Calculated properties

We ran r²SCAN on La(Ca) in CaCo3B2 (P6/mmm, no. 191) (1 out of 6) and found that its unit-cell edge length a is 5.182 Å, its c is 2.753 Å, its mean dopant–neighbour distance over the 20 closest atoms is 2.951 Å and its relative change in mean atomic volume is 1.085 %.
We ran r²SCAN on Li(Au) in SrCa2Au (P4/mmm, no. 123) (1 out of 8) and found that its unit-cell edge length a is 3.762 Å, its c is 9.991 Å, its mean dopant–neighbour distance over the 8 closest atoms is 3.299 Å and its relative change in mean atomic volume is 1.412 %.
When ZrPt3Se5Te3 (P3m1, no. 156) is calculated with r2SCAN+rVV10, the unit-cell edge length a is 3.858 Å and the c is 22.31 Å.
When Cd(Pb) in lead dioxide (Pnma, no. 62) (Cd doping level: 6.25%) is calculated with r²SCAN, the unit-cell edge length a is 8.083 Å, the unit-cell edge length b is 3.517 Å, the c is 5.624 Å, the mean dopant–neighbour distance over the 7 closest atoms is 2.309 Å and the relative change in mean atomic volume is -0.064 %.
We ran GGA-PBEsol on Lu(Y) (site 2 of 2) in Gd3YO6 (R-3, no. 148) (1 out of 4) and found that its unit-cell edge length a is 9.633 Å, its c is 11.34 Å, its mean dopant–neighbour distance over the 6 closest atoms is 2.226 Å and its relative change in mean atomic volume is -0.389 %.
We ran r²SCAN on Pb7STe6 (P-1) and found that its unit-cell edge length a is 4.568 Å, its unit-cell edge length b is 7.907 Å and its c is 13.67 Å.
When a (110) slab of Sc5NiAg4 (around 9 Å in thickness, indices relative to the ordered structure's axes) is calculated with GGA-PBEsol, the unit-cell edge length a is 4.632 Å, the unit-cell edge length b is 17.26 Å, the average nearest-neighbor distance ⟨d_NN⟩ is 2.735 Å and the thickness between the outermost atoms is 7.335 Å.
When Hg5ZnTe6 (Pmm2, no. 25) is calculated with r²SCAN, the unit-cell edge length a is 4.586 Å, the unit-cell edge length b is 13.80 Å and the c is 6.507 Å.